First-principles data

HSE06 ΔSCF on r2SCAN geometries gives a Zn atom (neighbours O at 1.83, 1.86 and 1.95 Å; nearest metal Zn at 2.95 Å; 2.75 Å from the defect) at interstitial H (charge +1; as a hydroxyl; nearest metals Zn at 2.2 Å, Zn at 2.3 Å, Zn at 2.5 Å, Zn at 2.8 Å and Zn at 2.9 Å) in amorphous indium zinc oxide with an atomic In:Zn ratio of 1:5 (remark: not checked against measurements; a learned potential made the glass; without the cell's charged background, about 0.2 eV higher per unit of positive charge) a ΔBE(Zn 2p) relative to the Zn mean in the defect-free film of 0.92 eV.
r2SCAN+rVV10 on rev-vdW-DF2 geometries gives an ordered monolayer of the amine C10H6F17N (R-NH2 → RNH2*, R = 1H,1H,2H,2H-perfluorodecyl) on bare Al(111) (2.42 molecules per nm², 1 per cell) (remark: not checked against measurements) a surface work function prior to functionalisation of 4.16 eV.